Simulation summary

Formula; System; Functional; Remark; Result
reaction between adsorbed Rh(CH2CHCH2)3 and one hydrogen adatom giving surface-bound Rh(CH2CHCH2)2 and CH3CHCH2 on the Si-terminated (011) face of MnP-structured RhSi (axes chosen so that b < a < c); -; harmonic transition-state theory on RPBE//rev-vdW-DF2; "the saddle is only one stage's, and another may be higher; the barrier may be too low, as DFT didn't follow the whole path; DFT didn't follow the whole path"; "log10 of the forward rate constant in site⁻¹ s⁻¹ at 200 °C and unit coverages 3.7; log10 of the forward rate constant in site⁻¹ s⁻¹ at 300 °C and unit coverages 5.4; log10 of the forward rate constant in site⁻¹ s⁻¹ at 400 °C and unit coverages 6.7; log10 kb (s⁻¹ per site, unit coverages) at 300 °C -7.2"
amorphous In-Ga-Zn-O (In:Ga:Zn = 3:1:1); "H atom (neighbours In at 1.89 Å (which has 5 O), In at 1.99 Å (4 O); nearest O at 2.38 and 2.48 Å) at interstitial H (charge -1; as H on metal; nearest metals In at 1.9 Å, In at 2.0 Å, In at 2.7 Å, Zn at 2.9 Å and In at 3.2 Å)"; LAK on r²SCAN geometries; "such values missed their lab check, which had only other elements; a learned potential made the glass; usually not the lowest form at this charge; includes a lasting rearrangement of the glass"; "²H quadrupolar coupling constant (C_Q) 0.036 MHz; electric-field-gradient (EFG) asymmetry η 0.74"